{"formula": "(10-10)-oriented Ca3RhGa3Ge2 surface", "sg": "P-62m", "case": "5.9 Å slab", "xc": "DFT-HSE06", "remark": "doubtful: it includes the strain energy of another functional's geometry", "surface formation energy [J/m^2]": 1.06}
{"formula": "(100)-oriented Pd3Ni7 surface", "sg": "C2/m", "case": "12.7 Å slab", "xc": "DFT-r2SCAN", "surface formation energy [J/m^2]": 2.01}
{"formula": "HfNbAu", "sg": "P4/nmm", "case": "(100) surface, 5.1 Å film", "xc": "MS0", "remark": "doubtful: it includes the strain energy of another functional's geometry", "surface formation energy [J/m^2]": 2.18}
{"formula": "(100)-oriented RhAu3Cu4 surface", "sg": "C2/m", "case": "4.0 Å slab", "xc": "DFT-HSE06", "remark": "doubtful: it includes the strain energy of another functional's geometry", "surface formation energy [J/m^2]": 1.37}
{"formula": "FePd4", "sg": "I4/m", "case": "(110) surface, 8.6 Å film", "xc": "MEAM (force field)", "surface formation energy [J/m^2]": 1.97}
{"formula": "(010)-oriented CsO3 surface", "sg": "P21/c", "case": "9.0 Å slab", "xc": "DFT-PBEsol", "remark": "doubtful: the cells may differ in a second way, such as a distortion that only some of them made, so their differences needn't come from the stated change", "surface formation energy [J/m^2]": 0.10}
{"formula": "(10-10)-oriented Na3Sr3Sb2Bi surface", "sg": "P-62m", "case": "14.2 Å slab", "xc": "PET-OMat-S (machine-learned potential)", "surface formation energy [J/m^2]": 0.53}
{"formula": "(10-10)-oriented Hf2NbC3 surface", "sg": "P-3m1", "case": "11.1 Å slab", "xc": "SevenNet-l3i5 (machine-learned potential)", "surface formation energy [J/m^2]": 3.42}
{"formula": "Co8Si", "sg": "I4/mmm", "case": "(110) surface, 15.6 Å film", "xc": "DFT-r2SCAN", "surface formation energy [J/m^2]": 2.48}
{"formula": "(110)-oriented TiAuZn2 surface", "sg": "Fm-3m", "case": "6.6 Å slab", "xc": "PET-OMAD-S (machine-learned potential)", "surface formation energy [J/m^2]": 1.42}
{"formula": "(110)-oriented TiNi3Zn2 surface", "sg": "P4/mmm", "case": "3.8 Å slab", "xc": "DFT-r2SCAN", "surface formation energy [J/m^2]": 1.75}
{"formula": "(001)-oriented filled beta-Mn-type Mo3Pt2N surface", "case": "5.1 Å slab", "xc": "DFT-r2SCAN", "surface formation energy [J/m^2]": 2.84}
{"formula": "(110)-oriented ZrW2MoN2 surface", "sg": "P4mm", "case": "4.3 Å slab", "xc": "r²SCAN+rVV10", "surface formation energy [J/m^2]": 2.15}
{"formula": "Co3PdNi", "sg": "Cmcm", "case": "(001) surface, 4.0 Å film", "xc": "DFT-r2SCAN", "surface formation energy [J/m^2]": 1.91}
{"formula": "Ti4TaFe5", "sg": "P4/mmm", "case": "(110) surface, 4.2 Å film", "xc": "DFT-r2SCAN", "remark": "doubtful", "surface formation energy [J/m^2]": 2.32}
{"formula": "VW3N4", "sg": "Imm2", "case": "(100) surface, 7.1 Å film", "xc": "DFT-r2SCAN", "surface formation energy [J/m^2]": 2.31}
{"formula": "(101)-oriented FrCdP surface", "sg": "P4/nmm", "case": "8.0 Å slab", "xc": "DFT-PBEsol", "surface formation energy [J/m^2]": 0.42}
{"formula": "InAl2P3", "sg": "Cc", "case": "(010) surface, 11.9 Å film", "xc": "WC", "remark": "doubtful: it includes the strain energy of another functional's geometry", "surface formation energy [J/m^2]": 0.86}
{"formula": "(100)-oriented MgZr3N4 surface", "sg": "I4/mmm", "case": "11.3 Å slab", "xc": "DFT-HSE06", "remark": "doubtful: it includes the strain energy of another functional's geometry", "surface formation energy [J/m^2]": 1.48}
{"formula": "(001)-oriented BaAg4As2 surface", "sg": "P42/mnm", "case": "10.7 Å slab", "xc": "DFT-r2SCAN", "surface formation energy [J/m^2]": 0.72}
{"formula": "(10-10)-oriented Na2ThF6 surface", "sg": "P321", "case": "5.2 Å slab", "xc": "PET-MAD-S 1.6+D3(BJ) (machine-learned potential)", "surface formation energy [J/m^2]": 0.53}
{"formula": "(10-10)-oriented CaBi surface", "sg": "P63/mmc", "case": "4.2 Å slab", "xc": "MACE-MPA-0 (machine-learned potential)", "surface formation energy [J/m^2]": 0.49}
{"formula": "(11-20)-oriented Ti2InN surface", "sg": "R-3m", "case": "4.6 Å slab", "xc": "DFT-r2SCAN", "surface formation energy [J/m^2]": 1.80}
{"formula": "(110)-oriented Zr3Ni2Si4 surface", "sg": "C2/m", "case": "10.8 Å slab", "xc": "SevenNet-l3i5 (machine-learned potential)", "surface formation energy [J/m^2]": 1.67}
{"formula": "BaRh2In", "sg": "R-3m", "case": "(11-20) surface, 9.2 Å film", "xc": "DFT-r2SCAN", "surface formation energy [J/m^2]": 0.99}
{"formula": "TiPdNiAl", "sg": "F-43m", "case": "(110) surface, 8.5 Å film", "xc": "DFT-PBEsol", "surface formation energy [J/m^2]": 1.80}
{"formula": "SnTe3", "sg": "P4/mmm", "case": "(110) surface, 18.9 Å film", "xc": "MS-PBEl", "remark": "doubtful: it includes the strain energy of another functional's geometry", "surface formation energy [J/m^2]": 0.11}
{"formula": "SrPdSb", "sg": "P63/mmc", "case": "(11-20) surface, 9.0 Å film", "xc": "HISS", "remark": "doubtful: it includes the strain energy of another functional's geometry", "surface formation energy [J/m^2]": 0.91}
{"formula": "(100)-oriented Sn2HgBi2 surface", "sg": "P-1", "case": "8.8 Å slab", "xc": "DFT-r2SCAN", "remark": "doubtful: it includes the strain energy of another functional's geometry", "surface formation energy [J/m^2]": 0.32}
{"formula": "Zr2TiGa2", "sg": "P4/mbm", "case": "(100) surface, 7.0 Å film", "xc": "r²SCAN+D3(BJ)-ATM", "surface formation energy [J/m^2]": 2.36}
{"formula": "(101)-oriented Mg2Au2Ag surface", "sg": "P4/mbm", "case": "11.9 Å slab", "xc": "HISS", "remark": "doubtful: it includes the strain energy of another functional's geometry", "surface formation energy [J/m^2]": 0.96}
{"formula": "RuCo2Al", "sg": "Fm-3m", "case": "(110) surface, 6.1 Å film", "xc": "DFT-HSE06", "remark": "doubtful: it includes the strain energy of another functional's geometry", "surface formation energy [J/m^2]": 2.33}